With LDA, we obtain for Ti₃Cu₂Ga(1 1 0) (P4/mmm) (7.9 Å thick film) a vacuum work function of 4.10 eV. Calculations on Ru₃NiAl₆ (Amm2) with PBEsol yield a Debye temperature from elastic constants of 516.5 K. Calculations on Y₃NiAl₃Ge₂(101̄0) (P6̄2m) (17.9 Å thick film) with HSE06 yield a theoretical bandgap of 0.00 eV. With r²SCAN, we obtain for Pd₂TeSe₆(0001) (P3̄1m) (9.7 Å thick film) a vacuum work function of 5.13 eV. Calculations on WIr₂Al₈(0 0 1) (Immm) (11.0 Å thick film) with r²SCAN yield a surface energy per unit area of 1.96 J m-2. Calculations on AgSbS (Pnma) with r²SCAN yield a directional harmonic mean hole mass ⟨1/m_h*⟩⁻¹ of 0.216 m₀. With r²SCAN, we obtain for YPd₆Zn₅(0 1 0) (Cmmm) (18.5 Å thick film) a mean nearest-neighbour (NN) spacing of 2.651 Å, an extent of the slab's atomic coordinates along the surface normal of 16.95 Å and a smallest interatomic separation of 2.607 Å. Calculations on the (110) surface of V2Pt3Zn (P4/mmm) (7.7 Å film) with SOGGA (remark: doubtful: it includes the strain energy of another functional's geometry) yield a surface energy per unit area of 2.81 J m-2. With r²SCAN, we obtain for ordered Bi₂Se₀.₅Te₂.₅ (Imm2) a D(E) averaged from about 0.4 eV below to about 0.4 eV above E_F of 0.577 states/eV per atom. With r²SCAN, we obtain for CdZn₂S₃(101̄0) (P31m) (17.5 Å thick film) an electron affinity (EA) of 3.74 eV. Calculations on Pb_{Ag} in Ag₂ZnSnS₄ (silver zinc tin sulfide) (I4̄2m) (substituted fraction x = 1/8) with vdW-DF2 (remark: doubtful: it includes the strain energy of another functional's geometry) yield a substitution energy of -0.16 eV. Calculations on a neutral H interstitial in Nb2Te (P4/nmm) (24-atom cell, Te-rich) with SevenNet-l3i5 (machine-learned potential) (remark: doubtful: it includes the strain energy of another functional's geometry) yield a ΔE_f of -0.30 eV.